First-principles data

Task: estimate the r2SCAN result for a complex of Si-site B and a missing N atom in β-Si3N4 [#176] (charge 0, on the N site with 3 Si at 1.73 Å, atom: B with 3 N at 1.47 to 1.50 Å, part of the defect) (remark: the vacancy's electrons may be shared out unevenly).
Answer: Bader charge of B (ground state) 2.22 e

Q: What does r2SCAN give for B on Si's site at the stacking fault on (110) in WSi2 [#139] (fault vector 1/4[1-11])?
A: The Bader charge of B (on the site nearest the fault plane) is -0.54 e, the distance from B to its nearest atom (on the site nearest the fault plane) is 2.393 Å, the Bader charge of B (far from the fault) is -0.55 e, the distance from B to its nearest atom (far from the fault) is 2.376 Å and the relaxation volume (far from the fault) is -5.0 Å³.

Task: estimate the r2SCAN result for antisite N on the B sublattice in hexagonal BN (at the measured lattice, charge 0, atom: B with 3 N at 1.44 to 1.45 Å, 2.5 Å from the defect).
Answer: Bader charge of B (ground state) 2.21 e and change in the Bader charge of B (from the perfect crystal) -0.01 e

Task: estimate the r2SCAN result for migration of the B interstitial in TiSi2 [#70] (highest saddle point for 3D diffusion, B coordinated by 4 Si and 1 Ti, host Si displaced from lattice sites).
Answer: Bader charge of B -1.55 e and Bader volume of B 12.3 Å³

Task: estimate the r2SCAN on r2SCAN+rVV10 geometries result for a B atom (in B2H5; bonded to 3 H and B, and to 2 Ru of the surface; one of 2 alike) of reacted B2H6 (split into B2H5 (on Ru) and H (on Ru)) on O-precovered Ru(0001) (0.25 ML, hcp sites, 2×2) (coverage 0.99 × 10¹⁴ cm⁻²) (remark: other products may be lower).
Answer: Bader charge of B (ground state) 1.18 e, Bader charge of B (with the core hole, counting its charge) -0.44 e and adsorbate's gain of Bader electrons with the core hole (which overstates the charge transfer) 0.98

Q: What does r2SCAN give for B on Al's site at the prismatic stacking fault on (11-20) in AlN [#186] (shift vector 1/2[1-101], supercell charge 0)?
A: The Bader charge of B (on the site nearest the fault plane) is 2.15 e, the distance from B to its nearest atom (on the site nearest the fault plane) is 1.639 Å, the Bader charge of B (far from the fault) is 2.18 e, the distance from B to its nearest atom (far from the fault) is 1.661 Å and the relaxation volume (far from the fault) is -10.2 Å³.

Q: What does r2SCAN give for interstitial B in TaN [P-6m2] (another low site, B next to 3 N, 1.70 Å from the nearest ideal N site)?
A: The Bader charge of B is 0.81 e and the Bader volume of B is 4.6 Å³.

Task: estimate the r2SCAN result for a complex of C-site B and C-site N in 4H-SiC (4H polytype, charge 0, on the C site with 4 Si at 1.89 Å and the C site with 4 Si at 1.88 to 1.90 Å, atom: B with 4 Si at 1.89 to 1.93 Å, part of the defect).
Answer: Bader charge of B (ground state) -2.62 e